First-principles data

When a substitutional O impurity at the F site in SrSbS2F (P-1, #2) (Wyckoff 2i, at 0.5 0.25 1.0 in direct coordinates) is calculated with hybrid DFT (HSE06), the (2+/+) defect level above the top of the valence band is 0.16 eV and the (2+/+) defect level below the bottom of the conduction band is 1.90 eV.
We ran r²SCAN+rVV10 with HSE06 band edges on a substitutional F impurity at the Te site in Ag2SnTeS2 (Imm2, #44) and found that its (+/0) defect level above the top of the valence band is 0.44 eV, its (+/0) defect level below the bottom of the conduction band is 0.49 eV, its (0/-) defect level above the top of the valence band is 0.55 eV and its (0/-) defect level below the bottom of the conduction band is 0.39 eV.
We ran hybrid DFT (HSE06) on a substitutional Li impurity at the Ca site in breyite (calcium metasilicate) (P-1, #2) (Wyckoff 2i, at 0.41 0.77 0.35 in direct coordinates) (remark: further charges may be stable) and found that its (+/-) defect level above the top of the valence band is 1.00 eV and its (+/-) defect level below the bottom of the conduction band is 5.61 eV.
When an Ag vacancy in Ag2SnSe2S (Cmc2_1, #36) is calculated with r²SCAN+rVV10 with HSE06 band edges, the (0/-) defect level above the top of the valence band is 0.19 eV and the (0/-) defect level below the bottom of the conduction band is 0.62 eV.
We ran r²SCAN with HSE06 band edges on a N interstitial in LiSi2N3 (Cmc2_1, #36) and found that its (2+/+) defect level above the top of the valence band is 0.92 eV, its (2+/+) defect level below the bottom of the conduction band is 5.59 eV, its (+/0) defect level above the top of the valence band is 2.68 eV, its (+/0) defect level below the bottom of the conduction band is 3.83 eV, its (0/-) defect level above the top of the valence band is 2.85 eV and its (0/-) defect level below the bottom of the conduction band is 3.65 eV.
We ran r²SCAN+rVV10 with HSE06 band edges on a substitutional N impurity at the Te site in BiGeTe3 (P-31m, #162) and found that its (0/-) defect level above the top of the valence band is 0.01 eV and its (0/-) defect level below the bottom of the conduction band is 0.74 eV.
When an As interstitial in InAsS4 (I-4, #82) is calculated with hybrid DFT (HSE06) (remark: further charges may be stable), the (3+/2+) defect level above the top of the valence band is 0.49 eV, the (3+/2+) defect level below the bottom of the conduction band is 2.44 eV, the (2+/+) defect level above the top of the valence band is 0.92 eV, the (2+/+) defect level below the bottom of the conduction band is 2.02 eV, the (+/0) defect level above the top of the valence band is 1.43 eV and the (+/0) defect level below the bottom of the conduction band is 1.50 eV.
We ran PBE0 on an interstitial Cu atom adjacent to a substitutional C impurity at the O site in α-quartz silica (P3_221, #154) (remark: C_O–Cu_i(+3) may not be converged; the host may rearrange around C_O–Cu_i(+3)) and found that its (3+/2+) defect level above the top of the valence band is 0.84 eV.